Calculated properties

S1 Sb1 Sc4 Te3 (Cm, No. 8)
functional: r2SCAN
ΔHf: -1.5 eV/atom

ordered Zr4Zn0.5Cd1.5O (P1, No. 1)
functional: PBEsol
ΔHf: -0.9 eV/atom

ordered Mg0.5Hg0.5S (Cm, No. 8)
functional: HSE06
ΔHf: -0.9 eV/atom

Ca1 In1 Pt2 (P6_3/mmc, No. 194)
functional: r2SCAN+SOC
ΔHf: -0.8 eV/atom

Sn2PtS4Se2 (Cm)
functional: LDA
remark: doubtful: it includes the strain energy of another functional's geometry
ΔHf: -0.5 eV/atom

Pb4Zn3SnSe4Te4 (C2/m)
functional: PBEsol
ΔHf: -0.3 eV/atom

C8 Mo2 Si3 Ti3 (P3m1, No. 156)
functional: PET-OMAD-S (machine-learned potential)
ΔHf: 0.1 eV/atom

Ir1 Ni4 Zn5 (P4/mmm, No. 123)
functional: BEEF-vdW
remark: doubtful: it includes the strain energy of another functional's geometry
ΔHf: -0.2 eV/atom

ordered Sn0.75Ge0.25SSe0.5Te0.5 (Cm, No. 8)
functional: r2SCAN+D3(BJ)
ΔHf: -0.3 eV/atom

ordered Hf0.5Ti0.5Au4Zn3 (Cmmm, No. 65)
functional: SCAN
remark: doubtful: it includes the strain energy of another functional's geometry
ΔHf: -0.4 eV/atom

As3 Se4 (R-3m, No. 166)
functional: r2SCAN+rVV10
ΔHf: 0.0 eV/atom

Ge2 Pd1 Pt1 Si2 V6 (Pm, No. 6)
functional: PET-OMat-S (machine-learned potential)
ΔHf: -0.4 eV/atom